Simulation summary

Compound	System	Functional	Mean Al-Al anchoring bond length, pre-kick [Å]	Interatomic distance in the Br–Al bond to the surface before momentum transfer [Å]	pre-kick Al-Br bond length in the group [Å]	net Bader (AIM) charge on the group in the pre-recoil state [e]	net Bader charge of the kicked aluminum atom prior to recoil [e]	Mean Bader charge on the bonded Al neighbors before the kick [e]
initially clean Al(111) with 4.8 Br atoms added per nm²	recoil ejection of AlBr from the surface, kick along the outward normal to the group AlBr as a whole with ligands that it shared with its neighbours, which has 7 Al-Al and 1 Br-Al bonds to the surface and whose Al lies 3.38 Å below the highest atom, 0.83 nm² cell at 0 K	r²SCAN	2.82	2.49	2.54	-0.41	0.42	0.08